DFT results

At the DFT-PBE level, bismuth on the arsenic site (site 1 of 2) in trigonal As2 Ga3 P1 [P3m1] (+0.5% (0001) biaxial strain ({111} of the parent cubic lattice), 25% Bi-doped) shows an a-axis lattice constant of 4.025 Å, a c of 10.23 Å, an average distance from the dopant site to its 4 nearest neighbors of 2.723 Å and a relative change in volume per atom of 4.463 %.
According to DFT-PBEsol, a sheet of InGaSTe has an a-axis lattice constant of 3.917 Å, an average nearest-neighbor distance ⟨dNN⟩ of 2.564 Å, a thickness excluding van der Waals radii of 5.120 Å and an average bond length from S to its 3 closest atoms of 2.442 Å.
At the DFT-PBEsol level, PbSO3 [Pnma] shows an a-axis lattice constant of 7.878 Å, a unit-cell parameter b of 5.463 Å, a c of 6.764 Å, a D_calc of 6.554 g/cm3, an average nearest-neighbor distance ⟨dNN⟩ of 1.739 Å and an average bond length from Pb to its 9 closest atoms of 2.748 Å. In experiments on it, the density is 6.468 g/cm³.
According to DFT-PBE, Hf2Ti3CN4 [R3m] has an a-axis lattice constant of 3.117 Å and a c of 37.85 Å.
At the DFT-PBE level, Cl substituting for Se in Zn2SSe [P-4m2] (under +3% of biaxial strain in the (001) plane, 1 in 8) shows an a-axis lattice constant of 4.073 Å, a c of 5.467 Å, an average distance from the dopant site to its 4 nearest neighbors of 2.659 Å and a relative change in volume per atom of 1.397 %.
At the PBE+D3(BJ) level, LiTi3S6 [P-3m1] shows an a-axis lattice constant of 3.366 Å and a c of 17.15 Å.
According to DFT-PBEsol, tetragonal Ba1 Cl4 Sr1 [P4/mmm] has an a-axis lattice constant of 4.992 Å, a c of 7.107 Å, a D_calc of 3.438 g/cm3, an average nearest-neighbor distance ⟨dNN⟩ of 3.035 Å and a shortest interatomic distance of 3.020 Å.
According to DFT-r2SCAN, lithium on the magnesium site in cubic Mg1 O1 [Fm-3m] (1 of 16 replaced) has an a-axis lattice constant of 4.191 Å, an average distance from the dopant site to its 6 nearest neighbors of 2.142 Å and a relative change in volume per atom of -0.271 %.
At the DFT-PBEsol level, tantalum on the niobium site in trigonal Hf2 N6 Nb1 Zr3 [P3m1] (1 of 4 replaced) shows an a-axis lattice constant of 3.113 Å, a c of 16.32 Å, an average distance from the dopant site to its 6 nearest neighbors of 2.203 Å and a relative change in volume per atom of -0.024 %.
At the DFT-PBEsol level, tetragonal Mg1 O3 Zn2 [I-4m2] shows an a-axis lattice constant of 3.242 Å and a c of 13.53 Å.
According to DFT-PBEsol, orthorhombic Bi1 In1 Ni2 [Pmn21] has an a-axis lattice constant of 3.990 Å, a unit-cell parameter b of 6.434 Å, a c of 5.280 Å, a D_calc of 10.81 g/cm3, an average nearest-neighbor distance ⟨dNN⟩ of 2.597 Å and a shortest interatomic distance of 2.525 Å.
According to DFT-PBE, monoclinic Ge1 Ni2 Si1 [P21] has an a-axis lattice constant of 4.652 Å, a unit-cell parameter b of 4.553 Å, a c of 4.704 Å, a D_calc of 7.275 g/cm3, an average nearest-neighbor distance ⟨dNN⟩ of 2.376 Å and a conventional unit cell angle β of 91.97 °.
At the DFT-PBEsol level, bismuth on the tellurium site in wurtzite BeTe (1 of 18 replaced) shows an a-axis lattice constant of 3.940 Å, a c of 6.556 Å, an average distance from the dopant site to its 4 nearest neighbors of 2.474 Å and a relative change in volume per atom of 0.178 %.
At the DFT-PBE level, phosphorus on the selenium site (next to 2 Cd and 2 Hg) in orthorhombic Cd3 Hg1 S2 Se2 [Pmm2] (1 of 8 replaced) shows an a-axis lattice constant of 4.269 Å, a unit-cell parameter b of 8.525 Å, a c of 6.122 Å, an average distance from the dopant site to its 4 nearest neighbors of 2.504 Å and a relative change in volume per atom of -1.008 %.
According to PBE+D3(BJ), bismuth on the selenium site (next to 3 Mo) in trigonal Mo1 S3 Se1 W1 [P3m1] (1 of 6 replaced) has an a-axis lattice constant of 3.180 Å, a c of 24.80 Å, an average distance from the dopant site to its 3 nearest neighbors of 2.893 Å and a relative change in volume per atom of 1.152 %.
At the DFT-r2SCAN level, rhombohedral Al1 N5 Sc3 Y1 [R3m] shows an a-axis lattice constant of 3.185 Å and a c of 38.89 Å.